Calculated properties

initially bare W(110), after adsorbing 7.1 O per nm², reaction 1/2 O2(g) → O(surface), 0.85 nm² cell / RPBE//r2SCAN+rVV10 (remark: r2SCAN+rVV10 missed its lab check) / mean energy change of the reaction on going from zero to this coverage -3.82 eV / ΔE_r averaged over the coverage interval starting at 4.7 nm⁻² and ending at this coverage -3.79 eV
M-phase (P21/c) ZrO2 (110) film with 8 layers of metal ions and vacuum on both sides, with 1 × (O replaced by 2 F) on each face per 39 Å² cell / LDA on r2SCAN+rVV10 geometries (remark: not checked against measurements) / surface energy (mean of both faces, relative to the crystal and free HF and H2O at 0 K) 0.43 J m-2 / ΔE vs. bulk m-phase (P21/c) and free HF and H2O at 0 K 129.5 meV per cation / energy of the exchange reaction between the bare film and HF, evolving H2O, per O replaced by 2 F (negative if exothermic) -2.724 eV / abs(E_vac(top face) − E_vac(bottom face)) 0.00 eV
NH3 adsorbate on Si(111) with a complete Si–Cl termination layer, coverage 0.87 per nm², intact / r2SCAN+rVV10 / surface distortion energy 0.00 eV / ΔE_def of the adsorbate 0.00 eV / interaction energy between the distorted adsorbate and distorted surface -0.13 eV / change in nonlocal dispersion energy on adsorption -0.07 eV / ΔZPE_ads 0.03 eV / maximum adsorbate vibrational wavenumber (harmonic approximation) 3588 cm^-1
rhombohedral Sb2Te3 (space group R-3m), boron interstitial (B_i) / HSE06 (remark: an unsure finite-size correction; a charge may not be stable; a lower state may be missing; spin-orbit coupling matters here, and is left out; this method missed its lab check) / ε(+/3+) − E_v 0.08 eV / E_c − ε(+/3+) 0.35 eV
amorphous 5:1:6 indium-gallium-zinc oxide, Zn atom (neighbours O at 1.95, 1.99, 2.03 and 2.05 Å; nearest metal In at 3.02 Å; 2.24 Å from the defect) at interstitial H (charge +1; as a hydroxyl; nearest metals Zn at 2.2 Å, Zn at 2.5 Å, In at 2.6 Å, In at 2.7 Å and Ga at 2.9 Å) / r2SCAN (remark: such values missed their lab check; a learned potential made the glass) / nuclear quadrupole coupling constant C_Q of ⁶⁷Zn 23.1 MHz / asymmetry parameter η of the electric field gradient tensor 0.68
the gas-phase reaction PdMe2(tmeda) → PdMe(tmeda) + Me, tmeda: tetramethylethylenediamine / r2SCAN-D4//PBE0-D3(BJ) (remark: not checked against measurements) / BDE at 298 K 252.0 kJ/mol
Si0.5Ge0.5(100)-2×1 with one H saturating the dangling bond of each dimer atom, etch step (*GeH)(*Si)2SiH + HF(g) → (*Si)2SiHF + *GeH2 (HF breaking the Si-Ge dimer bond), at the Si that starts bonded to H at 1.49, Si at 2.35, Si at 2.36 and Ge at 2.46 Å, whose 2.46 Å bond breaks, 1.22 nm² cell / r2SCAN+rVV10 (remark: one random arrangement of the alloy) / dipole change Δμ per cell along the outward surface normal (TS minus starting surface) -0.04 e Å / Hirshfeld partial charge on the reacting germanium in the transition state 0.00 e / Hirshfeld partial charge on the reacting silicon in the transition state 0.16 e / Hirshfeld partial charge on the reacting fluorine in the transition state -0.11 e / Hirshfeld partial charge on the reacting hydrogen in the transition state 0.10 e / outward supercell dipole with surface-bound products minus that of the starting surface -0.10 e Å
NiSi2 (space group Fm-3m), free-standing (110) slab, 3.05 nm thick,, 16 atomic layers, 300 K, current along [001] / r2SCAN (remark: not checked against measurements) / G_ball/W 19.1 G₀/nm / ballistic Landauer conductance per cross-sectional area G/A 0.485 ×10¹⁵ S/m² / (G_bal/A)/(G_bal/A)_bulk 0.929 / σ/σ_bulk (same constant τ) 0.784
cation-codoped polar orthorhombic ZrO2 containing Ba (3.12% of cation sites) and Ta (6.25% of cation sites), stress-free, one quasi-random Zr29Ta2BaO64 cell / r2SCAN+rVV10 / volume per cation 34.22 Å^3 / average polar anion displacement relative to the fluorite structure 0.293 angstrom
clean Ru(0001), reaction Ru(PhEt)(Et-chd) → Ru(PhEt)* + Et-chd* (Ru(PhEt)(Et-chd) = (1-ethyl-1,4-cyclohexadiene)(ethylbenzene)ruthenium) at a full inhibitor layer of (dimethylamino)trimethylsilane (bound by SiMe3(NMe2) → SiC5H14N* + ½ H2; 1.9 per nm²), 1.57 nm² cell, gas at 10 Pa / transition-state theory on optB88-vdW//r2SCAN+rVV10 (remark: not checked against measurements; from a constrained structure, not a true saddle; the inhibitors move aside, over an unknown barrier; with estimated vibrations) / Arrhenius activation energy of the surface reaction starting from the adsorbed state at 250 °C 2.49 eV / log10(k/s⁻¹) from the adsorbed state at 250 °C -9.0 / log10 γ (γ = reaction probability per collision) at 250 °C -22.5
molybdenum–gold neutral-atom pair in isolation, lowest electronic state found, positive if the Au end is positive / scalar-relativistic r2SCAN / dipole moment at R = 0.35 Å -1.96 D / dipole moment at R = 0.4 Å -0.26 D / dipole moment at R = 0.45 Å -0.44 D / dipole moment at R = 0.5 Å -2.80 D / dipole moment at R = 0.6 Å -6.67 D / dipole moment at R = 0.7 Å -1.52 D
bare tetragonal W2N(001), of the β-Mo2N type, aniline adsorbed, 1.46 nm² cell / transition-state theory on r2SCAN+rVV10 (remark: not checked against measurements; the slab has a lower form) / E_a(molecular desorption, 250 °C) in the Arrhenius rate law 3.53 eV / log10 of the attempt frequency for molecular desorption in s⁻¹ at 250 °C 19.1 / log10 of the rate constant for non-dissociative desorption in s⁻¹ at 150 °C -22.9 / log10 of the rate constant for non-dissociative desorption in s⁻¹ at 250 °C -14.8 / log10 of the rate constant for non-dissociative desorption in s⁻¹ at 350 °C -9.4 / log10 of the rate constant for non-dissociative desorption in s⁻¹ at 450 °C -5.5
amorphous 2:2:1 indium-gallium-zinc oxide, O atom (bonded to 3 In and 1 Ga; to 2 In and 1 Ga without the defect; 2.92 Å from the defect) at interstitial H (charge -1; as a hydroxyl; nearest metals In at 2.6 Å, In at 2.6 Å, In at 2.7 Å, Ga at 2.8 Å and In at 2.8 Å) / HSE06 on r2SCAN geometries (remark: such values missed their lab check; a learned potential made the glass; it may ionize in a larger cell; metals trap two of the electrons, and in HSE06 such forms are almost never as stable as charge +1) / ¹⁷O NMR quadrupolar coupling parameter C_Q -3.03 MHz
the aqueous cleavage of the Ge-Si bond of Ge(SiH3)F2-SiH3 (a cluster model of SiGe) by water, 3 further explicit waters, in pure water, direct path with no adduct / PBE0-D3(BJ)/SMD//B3LYP-D4 (remark: this method missed its lab check; ωB97M-V's barriers for Ge and SiGe are far above those from measured etch rates) / Gibbs free energy of activation ΔG‡ at 25 °C for the greatest climb from the reactants or any previously reached minimum 153.2 kJ/mol / log10 of the per-bond transition state theory rate in s⁻¹ at 25 °C in pure H2O -14.0
amorphous 10:1:1 indium-gallium-zinc oxide, O atom (bonded to 4 In; 3.31 Å from the defect) at interstitial H (charge -1; as a hydroxyl; nearest metals In at 2.6 Å, In at 2.6 Å, In at 2.6 Å, In at 2.7 Å and In at 3.4 Å) / r2SCAN (remark: not checked against measurements; a learned potential made the glass; it may ionize in a larger cell; metals trap two of the electrons, and in HSE06 such forms are almost never as stable as charge +1; without the cell's charged background, about 0.2 eV higher per unit of positive charge; with the core hole its sign may differ) / O 1s BE shift (initial state only) vs. mean O BE of the defect-free film 0.00 eV / initial-state O 1s core-level binding energy shift relative to the same atom in the defect-free structure -0.04 eV
HfZrO4 (space group Pc), native oxygen interstitial next to silicon substituting for hafnium (O_i–Si_Hf), polar orthorhombic phase, Hf and Zr in alternate (001) planes, charge 0, C1 symmetry, local vibrational mode: the only one, mainly a stretch of O-O / HSE06 at r2SCAN's lattice (remark: its lab check passed, but had no case like this; the structure may be metastable in r2SCAN) / mode frequency (harmonic) 1109 cm^-1
beta-Si3N4 (space group P63/m), Al on Si's site next to O on N's site, charge 0, on the N site with 3 Si at 1.73 Å, atom: Al with 3 N at 1.81 Å and 1 O at 1.89 Å, part of the defect / PBEsol ΔSCF on r2SCAN geometries (remark: such values missed their lab check, which had only other elements) / Al 2p binding energy minus that of aluminum substituting for silicon in charge state -1 1.30 eV
amorphous 3:2:1 indium-gallium-zinc oxide, Ga atom (bonded to 4 O; 3.82 Å from the defect) at interstitial H (charge -1; as a hydroxyl; nearest metals Zn at 2.3 Å, In at 2.5 Å, Ga at 2.6 Å, In at 2.8 Å and In at 3.4 Å) / r2SCAN (remark: not checked against measurements; a learned potential made the glass; it may ionize in a larger cell; metals trap two of the electrons, and in HSE06 such forms are almost never as stable as charge +1; without the cell's charged background, about 0.2 eV higher per unit of positive charge; with the core hole its sign may differ) / Ga 1s BE shift (initial state only) vs. mean Ga BE of the defect-free film 0.05 eV / initial-state Ga 1s core-level binding energy shift relative to the same atom in the defect-free structure 0.07 eV
a-InGaZnO4 (low density, 4.75 g/cc), O atom (bonded to 1 In, 1 Ga and 1 Zn; to 2 In, 1 Ga and 1 Zn without the defect; 2.35 Å from the defect) at an O vacancy holding one H (charge +1; as H on metal; the missing O was bonded to 1 In, 1 Ga and 2 Zn; nearest metals Zn at 1.7 Å, Zn at 1.9 Å, Ga at 2.2 Å, In at 2.5 Å and Zn at 3.1 Å) / HSE06 on r2SCAN geometries (remark: such values missed their lab check; a learned potential made the glass) / ¹⁷O NMR quadrupolar coupling parameter C_Q 4.87 MHz
AlMe2Cl adsorbed on bare bixbyite Y2O3(111), coverage 0.52 per nm², intact / ωB97M-V//r2SCAN+rVV10 (remark: not checked against measurements; partly dissociated, with a bond stretched by over 18%; counts from the monomer, though the vapour can be largely dimers) / binding energy to the surface (negative if bound) -3.75 eV
gas-phase dissociative electron attachment e⁻ + GeCl2(NMe2) → GeCl(NMe2) + Cl⁻ / ωB97M-V//ωB97X-D3(BJ) (remark: not checked against measurements) / thermochemical threshold at 0 K -1.64 eV
Al substituting for W at the coincidence interface of tetragonal WSi2(110) with Ti-terminated TiN(111), one solute atom per 0.71 nm², matched at 4:9 surface cells, rotated by 0.2°, TiN strained by 1.2% and 0.4% / r2SCAN (remark: not checked against measurements; an idealized interface, with no sites tried inside the TiN; the conductor would break within itself first) / E_seg^FS, substitutional solute from bulk WSi2 to the WSi2 fracture surface (negative = bound) -3.61 eV
the gas-phase dissociation SiHMeCl⁻ → SiHMe⁻ + Cl / ωB97M-V//ωB97X-D3(BJ) (remark: not checked against measurements) / energy of dissociation at 0 K 4.78 eV
neon–lanthanum neutral-atom pair in isolation, lowest electronic state found, relative to the separate atoms / scalar-relativistic CCSD(T) (remark: not checked against measurements) / potential energy of interaction with the atoms 1.1 Å apart 58.71 eV / potential energy of interaction with the atoms 1.2 Å apart 39.99 eV / potential energy of interaction with the atoms 1.4 Å apart 19.52 eV / potential energy of interaction with the atoms 1.5 Å apart 13.63 eV / potential energy of interaction with the atoms 1.6 Å apart 9.424 eV / potential energy of interaction with the atoms 1.8 Å apart 4.409 eV